Calculated properties

1. non-crystalline silicon lanthanum zirconium oxynitride (Si0.5La0.31Zr0.19O0.942N0.602): r2SCAN+rVV10 (remark: a learned potential made the glass) density 4.633 g cm⁻³, Young's modulus (Y) 101.620 GPa, average cation coordination 5.295, mean nearest-neighbour bond distance 2.138 Å, formation energy per atom -2.569 eV atom⁻¹
2. non-crystalline silicon zirconium oxynitride (Si0.78Zr0.22O1.505N0.33): r2SCAN+rVV10 (remark: a learned potential made the glass) density 2.944 g cm⁻³, Young's modulus (Y) 85.577 GPa, average cation coordination 4.290, mean nearest-neighbour bond distance 1.766 Å, formation energy per atom -2.682 eV atom⁻¹
3. non-crystalline Ge–Te–Se (21 at.% Ge, 15.8 at.% Te and 63.2 at.% Se): a learned potential density 4.269 g cm⁻³, number density n 30.132 atoms/nm³, average coordination number Z 2.435
4. amorphous Si43Ta39Mg18 oxide: a learned potential density 4.532 g cm⁻³, number density n 68.973 atoms/nm³, mean coordination of the cations 4.721
5. amorphous Ta71Si24Al5 oxide: r2SCAN+rVV10 (remark: a learned potential made the glass) density 5.95 g cm⁻³
6. non-crystalline Ge–Sb–Se (42 at.% Ge, 19 at.% Sb and 39 at.% Se): r2SCAN+rVV10 (remark: a learned potential made the glass) density 5.061 g cm⁻³, Young's modulus (Y) 32.948 GPa, average atomic coordination 3.067, mean nearest-neighbour bond distance 2.544 Å, formation energy per atom -0.058 eV atom⁻¹
7. non-crystalline SiYPOx (Si:Y:P = 82:11:7): r2SCAN+rVV10 (remark: a learned potential made the glass) density 2.512 g cm⁻³, Young's modulus (Y) 62.646 GPa, average cation coordination 4.169, mean nearest-neighbour bond distance 1.704 Å, formation energy per atom -3.006 eV atom⁻¹
8. amorphous Ni51Cu30P19: DFT (r2SCAN) (remark: a learned potential made the glass) density 8.13 g cm⁻³
9. non-crystalline Ge–Si–Sb–Se (20 at.% Ge, 16 at.% Si, 7 at.% Sb and 57 at.% Se): r2SCAN+rVV10 (remark: a learned potential made the glass) density 4.198 g cm⁻³, Young's modulus (Y) 20.651 GPa, average atomic coordination 2.773, mean nearest-neighbour bond distance 2.430 Å, formation energy per atom -0.248 eV atom⁻¹
10. non-crystalline Mg0.52Al0.34Si0.14Ox: a learned potential density 2.834 g cm⁻³, number density n 84.416 atoms/nm³, mean coordination of the cations 4.508
11. amorphous As21Ge5Te74: r2SCAN+rVV10 (remark: a learned potential made the glass) density 5.48 g cm⁻³
12. non-crystalline Al0.55Si0.45Ox: r2SCAN+rVV10 (remark: a learned potential made the glass) density 2.649 g cm⁻³, Young's modulus (Y) 97.641 GPa, average cation coordination 4.188, mean nearest-neighbour bond distance 1.716 Å, formation energy per atom -3.050 eV atom⁻¹
13. non-crystalline Al0.71Na0.29Ox: r2SCAN+rVV10 (remark: a learned potential made the glass) density 2.75 g cm⁻³
14. non-crystalline GeTiOx (Ge:Ti = 56:44): r2SCAN+rVV10 (remark: a learned potential made the glass) density 3.822 g cm⁻³, Young's modulus (Y) 69.143 GPa, average cation coordination 4.588, mean nearest-neighbour bond distance 1.820 Å, formation energy per atom -2.391 eV atom⁻¹
15. non-crystalline SiAlTaOx (Si:Al:Ta = 78:17:5): a learned potential density 2.510 g cm⁻³, number density n 66.675 atoms/nm³, mean coordination of the cations 4.059
16. non-crystalline tin zinc indium oxide (Sn0.76Zn0.14In0.1O1.81): r2SCAN+rVV10 (remark: a learned potential made the glass) density 6.63 g cm⁻³
17. non-crystalline Ta0.51Hf0.49Ox: r2SCAN+rVV10 (remark: a learned potential made the glass) density 8.535 g cm⁻³, Young's modulus (Y) 115.738 GPa, average cation coordination 6.106, mean nearest-neighbour bond distance 2.043 Å, formation energy per atom -3.340 eV atom⁻¹
18. amorphous Ge32Te50S18: r2SCAN+rVV10 (remark: a learned potential made the glass) density 4.850 g cm⁻³, Young's modulus (Y) 22.382 GPa, average atomic coordination 2.657, mean nearest-neighbour bond distance 2.554 Å, formation energy per atom -0.023 eV atom⁻¹
19. non-crystalline Ge–Sb–Se (15 at.% Ge, 34 at.% Sb and 51 at.% Se): r2SCAN+rVV10 (remark: a learned potential made the glass) density 5.11 g cm⁻³
20. a-Co–Nb–Si (65 at.% Co, 20 at.% Nb and 15 at.% Si): DFT (r2SCAN) (remark: a learned potential made the glass) density 8.29 g cm⁻³
21. non-crystalline Ge–Te–Se (31 at.% Ge, 37 at.% Te and 32 at.% Se): r2SCAN+rVV10 (remark: a learned potential made the glass) density 4.90 g cm⁻³
22. non-crystalline Si0.48Al0.32Y0.2Ox: r2SCAN+rVV10 (remark: a learned potential made the glass) density 3.139 g cm⁻³, Young's modulus (Y) 87.115 GPa, average cation coordination 4.612, mean nearest-neighbour bond distance 1.878 Å, formation energy per atom -3.218 eV atom⁻¹
23. non-crystalline aluminum hafnium oxynitride (Al0.54Hf0.46O1.323N0.271): r2SCAN+rVV10 (remark: a learned potential made the glass) density 6.60 g cm⁻³
24. amorphous Fe78B13Mo9: DFT (r2SCAN) (remark: a learned potential made the glass) density 7.76 g cm⁻³